DFT results

tetragonal SnGe₃ in P4̄m2, #115 was studied in PBE, where its theoretical band gap equals 0.0 eV.

A two-dimensional crystal of monoclinic Sn₄S₅Se₃ in Pm, #6 (1 layer) was studied in PBE+D3(BJ), where its cleavage energy equals 0.3 J/m².

Within PBE+D3(BJ), Nb2W2S5Te3 in Pm is found to have a volume of 21 Å³ per atom.

monoclinic Cs₂K₂Ag₂SbBi in Pm, #6 was studied in PET-MAD-S 1.6 (machine-learned potential), where its volume equals 39 Å³ per atom.

Within PBEsol, monoclinic AuCuIn₂O₄ (010) in C2/m, #12 (6.6 Å film) is found to have an ionization potential of 4.7 eV.

Within PBE, trigonal NiCdZnSn (112̄0) in P3m1, #156 (6.3 Å film) is found to have a work function of 4.2 eV.

orthorhombic PbSnS₂ (010) in Amm2, #38 (6.2 Å film) was studied in PBEsol, where its surface energy equals 0.5 J/m².

A neutral Te-on-Se antisite in Zn2SeTe in R3m (28-atom cell, from the pure elements) was studied in PBE, where its formation energy equals 0.5 eV.

In(Si) (site 4 of 5) in trigonal SnSi₅ in P3̄m1, #164 (1 in 30) was studied in PBEsol, where its lattice constant a equals 3.943 Å, its lattice constant c equals 19.92 Å, its mean distance from the doped site to its 4 nearest neighbours equals 2.640 Å and its change in volume per atom equals 1.060 %.

Within PBE, rhombohedral ZrTiC₂ (112̄0) in R3̄m, #166 (6.4 Å film) (remark: doubtful) is found to have a work function of 3.3 eV.

Li(Cd) in alpha-CdSO₄ (1 in 4) was studied in PBE, where its theoretical widest gap near the Fermi level equals 3.389 eV and its theoretical gap between filled and empty levels equals 0.000 eV.

Within PBE+D3(BJ), As(S) (site 4 of 4) in monoclinic WMoS₂Te₂ in Pm, #6 (25% As) (remark: doubtful: the average over energy may be far from the value at the Fermi level itself, and can even change the other way) is found to have a density of states within about 0.4 eV of the Fermi level of 0.355 states/eV per atom.

Within optB88-vdW, NaAgP4Bi2Se12 in P1 (remark: doubtful) is found to have a mean electron effective mass of 1.03 electron masses.

Al2SbAs in P-4m2 was studied in HSE06@PBE, where its theoretical widest gap near the Fermi level equals 1.354 eV and its theoretical gap between filled and empty levels equals 1.354 eV.

Within PBEsol, Zr(Hf) (site 1 of 3) in rhombohedral Hf₃TiC₂N₂ in R3m, #160 (16.7% Zr) is found to have a density of states within about 0.4 eV of the Fermi level of 0.260 states/eV per atom.

C(N) (site 1 of 4) in alpha-Ge₃N₄ (1 in 16) was studied in PBE, where its net spin moment of the cell equals 0.999 μB and its largest spin moment on one atom equals 0.388 μB.